Computed values

At the PBEsol (partly with r2SCAN force constants) + T-matrix and Boltzmann transport level, Te on Si's site in diamond cubic Si [Fd-3m] (charge +1, 1 unpaired electron, no free-carrier scattering) (remark: the same calculation in r2SCAN missed its lab check on dopants that give free carriers; leaves out scattering by the defect's spin or reorientation; from a small supercell, whose images affect the defect strongly; sensitive to a small gap between the defect's levels) shows a threshold defect concentration (lowering the lattice thermal conductivity at 300 K by 10%) of 2.4e+18 cm⁻³ and a threshold defect concentration (lowering the lattice thermal conductivity at 300 K by 50%) of 5.8e+19 cm⁻³. According to HSE, interstitial Ti in monoclinic HfO2 [P21/c] (net spin 0 μB at charge 0 and 1 μB at charge -1) (remark: the spin is unsure; a lower electronic state was found; from an extrapolated curve; such values missed their lab check) has a relaxation energy (charge -1, from the geometry of charge 0) of 1.10 eV and a Huang Rhys factor (charge -1, from the geometry of charge 0) of 41. According to PBEsol + spin-orbit coupling + Landauer transport, bcc-Ta ATGB Σ3 (77-2)/(1 1 10) (tilt axis [1-10]) (remark: the same calculation in r2SCAN missed its lab check) has a specific resistance of 0.589 fΩ m², a mean electron reflection probability (incident from the (77-2) grain) of 50.4 %, a mean electron reflection probability (incident from the (1 1 10) grain) of 51.9 % and a Landauer conductance per area of 0.8682 ×10¹⁵ S/m². According to r2SCAN ΔSCF, an O atom (of a hydroxyl; neighbours Ga at 1.87 Å (which has 4 O), In at 2.26 Å (6 O); H at 0.983 Å; 0.98 Å from the defect) at interstitial H (charge +1; as a hydroxyl; nearest metals Ga at 2.4 Å, Ga at 2.6 Å, In at 2.7 Å, In at 2.8 Å and Ga at 2.9 Å) in amorphous InGaZnO4 (cooled at 270 K/ps) (remark: a learned potential made the glass; without the cell's charged background, about 0.2 eV higher per unit of positive charge) has a core-level O 1s binding-energy shift (relative to its element's mean in the defect-free film) of 1.98 eV. According to r²SCAN, t-phase Hf0.5Zr0.5O2 (P42/nmc) with 6.25% Be (cation-site basis) and 3.12% compensating O vacancies (O-site basis) (stress-free, one quasi-random Hf15Zr15Be2O62 cell) (remark: not checked against measurements; the tetragonal cell has distorted in this method) has a shortest edge of the pseudocubic cell of 5.079 Å, a middle edge of the pseudocubic cell of 5.085 Å and a longest edge of the pseudocubic cell of 5.206 Å. According to PBEsol + Boltzmann transport with a constant mean free path, Pd5Cu5B2 [F-43m, no. 216] (r2SCAN structure) (remark: the same calculation in r2SCAN missed its lab check; may not be converged) has an ordinary weak-field Hall coefficient at 295 K (negative if electron-like) of -1.67 ×10⁻¹⁰ m³/C. According to PBE0-D3(BJ)/SMD//B3LYP-D4 with no outer waters, the aqueous conversion of [Mn(C6H5O7)(H2O)4]⁻ (octahedral, sextet, ligand bound by 2 carboxyl O, protonated at alcohol O) to [Mn(C6H5O7)(H2O)2]⁻ (trigonal bipyramidal, sextet, ligand bound by 1 alcohol OH and 2 carboxyl O, protonated at coordinated alcohol O) (balanced by liquid water; ligand, in any protonation state: citrate) (remark: not checked against measurements) has a standard Gibbs energy change at 25 °C of -12.4 kJ/mol. At the HSE06 (relaxed in HSE06) level, an intact O2 molecule in the interstitial space of amorphous In–Ga–Zn oxide (In/Ga/Zn = 1/2/1) (at a site beside a void where it rests at charge 0 as a triplet O2 molecule, with O bonded to no metal, and O bonded to no metal, Fermi level at the conduction band minimum, against O2 gas) (remark: a learned potential made the glass; not checked against measurements, and a related check on crystals missed; without dispersion; one site in one model) shows a formation energy (charge 0) of 0.55 eV, a formation energy (charge -1) of -0.03 eV and a formation energy (charge -2) of -0.28 eV. At the r2SCAN+rVV10 level, B3-type Al0.67Sc0.33N with cation-site occupancies of 2.08% Mg and 2.08% Ti (stress-free, one quasi-random Al30Sc16TiMgN48 cell) shows a volume per cation site of 23.43 Å³. According to optB88-vdW//rev-vdW-DF2, AlH2(hfac)* → AlH2* + hfac* on the Ru(0001) surface (hfac: hexafluoroacetylacetonate) (remark: the same calculation in rev-vdW-DF2 missed its lab check) has an activation barrier from the adsorbed reactant of 1.22 eV and an energy of the transition state relative to the gas-phase reactant of -2.48 eV. According to r²SCAN, an O atom (bonded to 3 In; 2.57 Å from the defect) at an O vacancy holding two H (charge 0; as two H on metals; the missing O was bonded to 4 In; nearest metals In at 2.0 Å, In at 2.2 Å, In at 2.3 Å, In at 2.6 Å and In at 3.7 Å) in amorphous In2O3 (remark: not checked against measurements; a learned potential made the glass; with the core hole its sign may differ) has an initial-state O 1s binding-energy shift (relative to its element's mean in the defect-free film) of -0.29 eV and an initial-state O 1s binding-energy shift (relative to the same atom without the defect) of -0.22 eV. At the ωB97M-V//r2SCAN+rVV10 level, the reaction O-H* + B2H6 → O-BH2* + BH3* + H2 (with further changes of bonds) on SiOCH model surface of methylated a-SiO2 (2.8 Si-CH3/nm², 1.4 OH/nm²) (1.45 nm² cell) (remark: r2SCAN+rVV10 missed its lab check on barriers; one patch of a glass that a learned potential made; other bonds change too; the slab may have a lower form) shows an activation barrier (from the adsorbed state) of 1.16 eV and a transition-state energy (relative to the separated reactants) of 0.71 eV. According to LAK ΔSCF on r2SCAN geometries, a Ga atom (with a share of the trapped electrons; neighbours O at 1.84, 1.89 and 1.92 Å; nearest metal In at 2.57 Å; 2.71 Å from the defect) at interstitial H (charge -1; as a hydroxyl; nearest metals In at 2.6 Å, Ga at 2.7 Å, In at 2.7 Å, In at 3.1 Å and Zn at 3.2 Å) in a-InGaZnO (In:Ga:Zn = 10:1:1) (remark: not checked against measurements; a learned potential made the glass; metals trap two of the electrons, and in HSE06 such forms are almost never as stable as charge +1; includes a lasting rearrangement of the glass; without the cell's charged background, about 0.2 eV higher per unit of positive charge) has a core-level Ga 2p binding-energy shift (relative to its element's mean in the defect-free film) of -0.32 eV. At the ωB97M-V//ωB97X-D3(BJ) level, gaseous PtMe2 (name: dimethylplatinum) shows a Pt 5d share of the orbital emptied by vertical ionization of 61 %, a Pt 6s share of the orbital emptied by vertical ionization of 25 %, a C 2p share of the orbital emptied by vertical ionization of 13 % and a root-mean-square radius of the orbital emptied by vertical ionization of 1.4 Å. According to scalar-relativistic r2SCAN, an isolated neutral W–Pt atom pair (lowest electronic state found, positive if the Pt end is positive) has a dipole moment (1 Å apart) of -3.12 D, a dipole moment (1.1 Å apart) of -1.03 D, a dipole moment (1.2 Å apart) of -1.19 D, a dipole moment (1.3 Å apart) of -1.35 D, a dipole moment (1.4 Å apart) of -1.62 D and a dipole moment (1.5 Å apart) of 0.92 D. According to LDA on r2SCAN+rVV10 geometries, an unsupported (112) nanosheet comprising 8 cationic layers of t-Hf0.5Zr0.5O2 (P42/nmc) (indexed on a 3.6 × 3.6 × 5.2 Å cell, Hf and Zr in alternate planes, at -1.5% biaxial strain, bare) (remark: not checked against measurements) has a surface energy (mean of both faces, relative to the equally strained crystal) of 1.9 J/m2, an energy relative to the bulk monoclinic (P21/c) phase without strain of 599.4 meV per cation, an energy of the equally strained crystal that it was cut from relative to the bulk monoclinic (P21/c) phase without strain of 82.4 meV per cation and a magnitude of the difference between its faces' vacuum levels of 0.05 eV.